DFT results

compound; case; functional; remark; result
TiN (100), bare; "trimethylindium adsorbed on a full inhibitor layer of butanethiol (bound by BuSH → C4H9S* + ½ H2; 5.6 per nm²), 1.78 nm² cell, gas at 10 Pa"; transition-state theory on optB88-vdW//r2SCAN+rVV10; "not checked against measurements; its electronic state is in doubt; the reference layer relaxed to a lower form; with estimated vibrations"; log10 of the equilibrium fractional coverage by the intact molecule, ignoring reactions (250 °C) -8.4
a-HfO2 (6.7 OH/nm²); "reaction [C7H8N]* + HfCl4 → Cl* + [C7H8N]HfCl3 at a full inhibitor layer of p-toluidine (bound by toluidine + OH* → C7H8N* + H2O; 4.2 per nm²), 1.19 nm² cell"; ωB97M-V//r2SCAN+rVV10; "not checked against measurements; one patch of a glass that a learned potential made"; "reaction energy (from the separated reactants to the adsorbed products) -0.25 eV; reaction energy (from the separated reactants to the separated products) 0.76 eV"
clean Cu(110) surface; "reaction MoCl5 → MoCl4* + Cl* at a full inhibitor layer of butanethiol (bound by BuSH → C4H9S* + ½ H2; 5.6 per nm²), less one molecule per cell,, 1.08 nm² cell"; r2SCAN+rVV10; the inhibitors move aside, over an unknown barrier; "Bader charge of the reacting Mo atom at the transition state 1.59 e; Bader charge of the reacting Cl atom at the transition state -0.64 e"
clean Ru(0001) surface; "reaction [C2H5O]* + Ru(EtCp)(dmpd) → dmpd* + [C2H5O]Ru(EtCp) (Ru(EtCp)(dmpd) = (2,4-dimethylpentadienyl)(ethylcyclopentadienyl)ruthenium) at a full inhibitor layer of ethanol (bound by EtOH → C2H5O* + ½ H2; 5.7 per nm²), less one molecule per cell,, 1.57 nm² cell, gas at 10 Pa"; transition-state theory on rev-vdW-DF2//r2SCAN+rVV10; "not checked against measurements; from a constrained structure, not a true saddle; the separated products may be too high; with estimated vibrations"; "log10 of the net rate per site in s⁻¹, ignoring competing reactions (150 °C) -35.9; log10 of the net rate per site in s⁻¹, ignoring competing reactions (250 °C) -29.3; log10 of the net rate per site in s⁻¹, ignoring competing reactions (350 °C) -24.7"